First-principles data

Task: estimate the HSE06//r²SCAN+rVV10 result for the reaction HCl(g) → HCl(surface, split or whole) on HCl/wz-ZnO(10-10) adsorption system (0.7 molecules nm⁻², initially bare surface) (surface unit cell of 1.34 nm²) (remark: not checked against measurements).
Answer: mean energy of reaction for building up this coverage from zero -1.99 eV

Q: What does RPBE//r²SCAN+rVV10 give for the reaction O(surface) + 2 HF(g) → 2 F(surface) + H2O(g) on initially clean amorphous HfO2 with 5.0 O atoms per nm² each replaced by 2 F (surface unit cell of 1.20 nm²) (remark: not checked against measurements; a rebuilt layer, which a real surface needn't reach; one patch of a glass that a learned potential made)?
A: The mean energy of reaction for building up this coverage from zero is -1.64 eV and the interval-averaged reaction energy (coverage from 2.5/nm² to the current coverage) is -1.31 eV.

Q: What does RPBE//r²SCAN+rVV10 give for the reaction NH3(g) → N(surface) + 3/2 H2(g) on N-adsorbed RuAl(110) (θ = 12.0 N/nm², initially adsorbate-free surface) (surface unit cell of 1.00 nm²) (remark: r2SCAN+rVV10 missed its lab check; a rebuilt layer, which a real surface needn't reach; r2SCAN+rVV10's magnetism here may be an artefact)?
A: The mean energy of reaction for building up this coverage from zero is 0.89 eV.

Task: estimate the r²SCAN+rVV10 result for the reaction H(surface) + 1/2 Cl2(g) → Cl(surface) + 1/2 H2(g) on Si0.5Ge0.5(100)-(2×1), with one H on each dimer atom, after replacing 3.3 H per nm² by Cl (surface unit cell of 1.23 nm²) (remark: this method missed its lab check on metals; one random arrangement of the alloy).
Answer: mean energy of reaction for building up this coverage from zero -1.81 eV

Q: What does HSE06//r²SCAN+rVV10 give for the reaction Cl(g) → Cl(surface) on silicon (111) surface, fully chlorine-terminated with one Cl per top Si atom, after adsorbing 10.4 Cl per nm² (surface unit cell of 1.15 nm²) (remark: r2SCAN+rVV10 missed its lab check on metals; a rebuilt layer, which a real surface needn't reach)?
A: The mean energy of reaction for building up this coverage from zero is -2.65 eV.

Task: estimate the rev-vdW-DF2//r²SCAN+rVV10 result for the reaction HCl(g) → HCl(surface, split or whole) on HCl/AlN(10-10) (2.2 molecules nm⁻² adsorbed on the clean surface) (surface unit cell of 0.93 nm²) (remark: not checked against measurements).
Answer: mean energy of reaction for building up this coverage from zero -3.44 eV and interval-averaged reaction energy (coverage from 1.1/nm² to the current coverage) -3.66 eV

Task: estimate the r²SCAN+rVV10 result for the reaction O(surface) + Br2(g) → 2 Br(surface) + 1/2 O2(g) on initially bare bixbyite In2O3(111), after replacing 5.1 O per nm² by 2 Br each (1.78 nm² cell) (remark: not checked against measurements; a rebuilt layer, which a real surface needn't reach).
Answer: mean energy of reaction for building up this coverage from zero -0.66 eV

Q: What does RPBE//r²SCAN+rVV10 give for the reaction HBr(g) → Br(surface) + 1/2 H2(g) on clean Mo(110) surface after uptake of 7.2 Br atoms/nm² (surface unit cell of 0.84 nm²) (remark: r2SCAN+rVV10 missed its lab check)?
A: The mean energy of reaction for building up this coverage from zero is -1.60 eV.

Task: estimate the rev-vdW-DF2//r²SCAN+rVV10 result for the reaction S(surface) + 1/2 Cl2(g) → Cl(surface) + 1/2 S2(g) on ML-MoS2 with a substitutional Cl density of 11.5 nm⁻² on S sites (surface unit cell of 1.40 nm²) (remark: not checked against measurements).
Answer: mean energy of reaction for building up this coverage from zero 1.05 eV

Q: What does rev-vdW-DF2//r²SCAN+rVV10 give for the reaction 1/2 Cl2(g) → Cl(surface) on initially bare Ag(111), after adsorbing 6.9 Cl per nm² (0.86 nm² cell) (remark: r2SCAN+rVV10 missed its lab check)?
A: The mean energy of reaction for building up this coverage from zero is -1.50 eV and the interval-averaged reaction energy (coverage from 4.6/nm² to the current coverage) is -1.15 eV.

Task: estimate the RPBE//r²SCAN+rVV10 result for the reaction 1/2 Br2(g) → Br(surface) on clean Pt(111) surface after uptake of 11.2 Br atoms/nm² (surface unit cell of 0.80 nm²) (remark: r2SCAN+rVV10 missed its lab check; a rebuilt layer, which a real surface needn't reach; r2SCAN+rVV10's magnetism here may be an artefact).
Answer: mean energy of reaction for building up this coverage from zero -0.53 eV and interval-averaged reaction energy (coverage from 7.5/nm² to the current coverage) -0.11 eV

Q: What does HSE06//r²SCAN+rVV10 give for the reaction 1/2 Cl2(g) → Cl(surface) on germanium (100) surface, initially bare with p(2×2) buckled dimers, with 6.3 × 10¹⁴ Cl atoms/cm² adsorbed (surface unit cell of 1.28 nm²) (remark: r2SCAN+rVV10 missed its lab check on metals)?
A: The mean energy of reaction for building up this coverage from zero is -2.05 eV and the interval-averaged reaction energy (coverage from 4.7/nm² to the current coverage) is -2.00 eV.

Task: estimate the r²SCAN+rVV10 result for the reaction S(g) → S(surface) on clean Ir(111) surface after uptake of 11.8 S atoms/nm² (surface unit cell of 0.76 nm²) (remark: this method missed its lab check; a rebuilt layer, which a real surface needn't reach).
Answer: mean energy of reaction for building up this coverage from zero -4.34 eV

Q: What does HSE06//r²SCAN+rVV10 give for the reaction O(surface) + F2(g) → 2 F(surface) + 1/2 O2(g) on fluorinated rutile SnO2(110), with 4.7 terminal F and 4.7 bridging F per nm², after replacing 4.7 O per nm² by 2 F each (1.29 nm² cell) (remark: not checked against measurements; a rebuilt layer, which a real surface needn't reach; sensitive to the slab's thickness)?
A: The mean energy of reaction for building up this coverage from zero is -3.39 eV.

Q: What does HSE06//r²SCAN+rVV10 give for the reaction HCl(g) → HCl(surface, split or whole) on originally adsorbate-free amorphous Al2O3 following an uptake of 14.4 HCl per nm² (surface unit cell of 1.11 nm²) (remark: not checked against measurements; a rebuilt layer, which a real surface needn't reach; one patch of a glass that a learned potential made)?
A: The mean energy of reaction for building up this coverage from zero is -0.64 eV and the interval-averaged reaction energy (coverage from 9.9/nm² to the current coverage) is -0.08 eV.

Task: estimate the rev-vdW-DF2//r²SCAN+rVV10 result for the reaction HF(g) → HF(surface, split or whole) on initially clean monoclinic ZrO2(-111) with 3.0 HF per nm² adsorbed (surface unit cell of 1.33 nm²) (remark: not checked against measurements; a rebuilt layer, which a real surface needn't reach).
Answer: mean energy of reaction for building up this coverage from zero -1.77 eV and interval-averaged reaction energy (coverage from 1.5/nm² to the current coverage) -1.67 eV

Task: estimate the HSE06//r²SCAN+rVV10 result for the reaction O(surface) + 2 HF(g) → 2 F(surface) + H2O(g) on α-cristobalite SiO2(101) precovered with 4.9 F/nm², with 1.2 O/nm² each then replaced by 2 F (surface unit cell of 1.63 nm²) (remark: not checked against measurements).
Answer: mean energy of reaction for building up this coverage from zero -0.70 eV and interval-averaged reaction energy (coverage from 0.6/nm² to the current coverage) -0.74 eV

Task: estimate the rev-vdW-DF2//r²SCAN+rVV10 result for the reaction H(g) → H(surface) on clean W(110) surface after uptake of 28.3 H atoms/nm² (surface unit cell of 0.85 nm²) (remark: r2SCAN+rVV10 missed its lab check).
Answer: mean energy of reaction for building up this coverage from zero -2.76 eV

Task: estimate the r²SCAN+rVV10 result for the reaction H(surface) + HF(g) → F(surface) + H2(g) on 4H-SiC(0001), with one H on each top Si atom, after replacing 12.2 H per nm² by F (surface unit cell of 0.98 nm²) (remark: this method missed its lab check on metals; a rebuilt layer, which a real surface needn't reach; on the hexagonally stacked one of this polytype's two terraces).
Answer: mean energy of reaction for building up this coverage from zero -1.37 eV and interval-averaged reaction energy (coverage from 9.2/nm² to the current coverage) -1.31 eV

Q: What does rev-vdW-DF2//r²SCAN+rVV10 give for the reaction H2O(g) → O(surface) + H2(g) on clean Rh(100) surface after uptake of 0.9 O atoms/nm² (surface unit cell of 1.15 nm²) (remark: r2SCAN+rVV10 missed its lab check)?
A: The mean energy of reaction for building up this coverage from zero is 0.23 eV.

Task: estimate the RPBE//r²SCAN+rVV10 result for the reaction HCl(g) → HCl(surface, split or whole) on rearranged bare (010)-oriented beta-Ga2O3 surface that has adsorbed 7.3 × 10¹⁴ HCl molecules/cm² (surface unit cell of 1.37 nm²) (remark: not checked against measurements; a rebuilt layer, which a real surface needn't reach).
Answer: mean energy of reaction for building up this coverage from zero -1.12 eV and interval-averaged reaction energy (coverage from 5.1/nm² to the current coverage) -0.80 eV

Task: estimate the r²SCAN+rVV10 result for the reaction Cl(g) → Cl(surface) on clean Ni(111) surface after uptake of 6.4 Cl atoms/nm² (surface unit cell of 0.62 nm²) (remark: this method missed its lab check).
Answer: mean energy of reaction for building up this coverage from zero -3.87 eV

Task: estimate the rev-vdW-DF2//r²SCAN+rVV10 result for the reaction HF(g) → F(surface) + 1/2 H2(g) on F-covered diamond(100) at 2.0 F atoms/nm², starting from the clean (2×1) symmetric-dimer surface (surface unit cell of 1.01 nm²) (remark: r2SCAN+rVV10 missed its lab check on metals; r2SCAN+rVV10's magnetism here may be an artefact).
Answer: mean energy of reaction for building up this coverage from zero -1.06 eV

Q: What does r²SCAN+rVV10 give for the reaction 1/2 O2(g) → O(surface) on clean Ru(0001) surface after uptake of 1.3 O atoms/nm² (surface unit cell of 0.76 nm²) (remark: this method missed its lab check)?
A: The mean energy of reaction for building up this coverage from zero is -3.27 eV.